crystal, symmetry, case, theory, result
wurtzite GaN, P63mc, "Mn on Ga's site, charge 0, spin 2, about C3v symmetry, nucleus: Ga with 4 N at 1.94 to 1.97 Å, 3.17 Å from the atom with the most spin, mean of 3 alike", HSE06, ⁶⁹Ga quadrupole coupling constant 7.81 MHz; EFG asymmetry parameter η 0.87; site spin magnetisation (Voronoi-cell integration) 0.009 electrons; s-orbital spin population in the atom's PAW sphere 0.004 electrons; local p-channel spin population (PAW-sphere projection) 0.007 electrons
monoclinic gallium(III) oxide, -, "Fe-on-Ga substitution (Fe_Ga), charge 0, spin 5/2, on the Ga site with 6 O at a mean 2.00 Å, about Cs symmetry, nucleus: Ga with 4 O at 1.83 to 1.86 Å, 3.34 Å from the atom with the most spin, mean of 2 alike", DD-PBE0 on HSE06 geometries, ⁶⁹Ga quadrupole coupling constant 15.9 MHz; site spin magnetisation (Voronoi-cell integration) 0.005 electrons
IGZO, P2/m, "Ag-on-Ga substitution (Ag_Ga), Ga and Zn ordered in rows, charge -1, spin 1/2, about Cs symmetry, nucleus: Ga with 5 O at 1.90 to 1.97 Å, 3.08 Å from the atom with the most spin", PBEsol on HSE06 geometries, ⁶⁹Ga quadrupole coupling constant -11.3 MHz; site spin magnetisation (Voronoi-cell integration) -0.001 electrons